When monoclinic Sn2Pd4Ba3 (space group C2/m, #12) is calculated with r²SCAN, the average interband ε₂ between 800 and 2500 nm is 22.

When orthorhombic SnCrAgSe2S2 (space group Imm2, #44) is calculated with r²SCAN, the formation enthalpy is -0.60 eV atom⁻¹.

We ran r²SCAN on cubic RhFe2Ti (space group F-43m, #216) and found that its atomic volume is 13.2 Å³/atom.

We ran r²SCAN on orthorhombic RhNi2Hf3 (space group Cmmm, #65) and found that its Im ε_inter at ħω = 3 eV is 12 and its Im ε_inter at ħω = 5 eV is 12.

When orthorhombic La3B2N4 (space group Immm, #71) is calculated with r²SCAN, the elastic constant C44 is 86.9 GPa, the elastic constant C55 is 60.3 GPa and the elastic constant C66 is 60.5 GPa.

We ran r²SCAN on orthorhombic FeScSi2 (space group Cmce, #64) and found that its occupation n_3d per Sc atom is 2.1, its DOS-weighted average of E − EF over occupied Sc 3d states is -2.40 eV, its occupation n_3d per Fe atom is 7.0, its DOS-weighted average of E − EF over occupied Fe 3d states is -2.36 eV, its occupation n_3p per Si atom is 2.9 and its DOS-weighted average of E − EF over occupied Si 3p states is -3.85 eV.

We ran r²SCAN on Ta2NbSb (space group P42/mmc) and found that its ρ × λ (worst axis) is 32.6 ×10⁻¹⁶ Ω m².

We ran r²SCAN+rVV10 shifted to the HSE06 gap on monoclinic TaCuSrS4 (space group P2_1/m, #11) and found that its absorption threshold for vertical transitions at α = 1 μm⁻¹ is 3.06 eV, its computed absorption onset energy minus bandgap is 0.11 eV, its absorption threshold for vertical transitions at α = 10 μm⁻¹ is 3.39 eV, its α at 589 nm (direct transitions only) is 0.00 per μm and its ideal solar cell efficiency η (thickness L = 0.5 μm, direct absorption) is 3.8 %.

We ran r²SCAN on cubic AuCaBa3 (space group Pm-3m, #221) and found that its Ba 5d partial density of states at the Fermi level per eV per Ba atom is 0.73, its Ca 3d partial density of states at the Fermi level per eV per Ca atom is 0.50 and its Au 5d partial density of states at the Fermi level per eV per Au atom is 0.025.

When LaAgGe2S6 (space group C2/c) is calculated with r²SCAN, the atomic volume is 24.2 Å³/atom.

When CoIr (space group C2/m) is calculated with r²SCAN, the ρ × λ (worst axis) is 10.4 ×10⁻¹⁶ Ω m² and the spin polarization of the current is 0.0 %.

We ran r²SCAN on Pt12AgZn3 (space group P4/mmm) and found that its N(EF) is 0.80 per eV per atom.

We ran r²SCAN on orthorhombic Ga2CuPd2La (space group Cmmm, #65) and found that its occupation n_3d per Cu atom is 9.7, its DOS-weighted average of E − EF over occupied Cu 3d states is -3.35 eV, its occupation n_4s per Ga atom is 1.2, its DOS-weighted average of E − EF over occupied Ga 4s states is -7.06 eV, its occupation n_4p per Ga atom is 2.2 and its DOS-weighted average of E − EF over occupied Ga 4p states is -3.29 eV.

When CsSrF3 (space group R-3c) is calculated with r²SCAN, the electron effective mass in the ab plane is 0.48 m₀ and the electron effective mass along c is 0.46 m₀.

We ran r²SCAN on Nb3Fe8Zn (space group R3m) and found that its relative change in magnetic moment per unit volumetric strain, (dM/M)/(dV/V) is 1.41 and its incompressibility K is 158 GPa.

We ran r²SCAN+rVV10 on monoclinic HgC4N2H4Br2 (space group C2/m, #12) and found that its occupation n_1s per H atom is 0.6, its mean energy of the filled hydrogen 1s states measured from the valence band edge is -6.23 eV, its occupation n_4p per Br atom is 5.6 and its mean energy of the filled bromine 4p states measured from the valence band edge is -1.46 eV.